Computed values

RaSrHg (I4mm) was studied in r2SCAN, where its E_form equals -0.37 eV per atom.
Tc₂Al₃ (P3̄m1) was studied in r2SCAN, where its E_form equals -0.18 eV per atom.
Li₃TaS₄ (P4̄3m) was studied in r2SCAN+rVV10, where its E_form equals -1.29 eV per atom.
Within r2SCAN, stillwellite-type lead borophosphate is found to have an E_form of -2.29 eV per atom.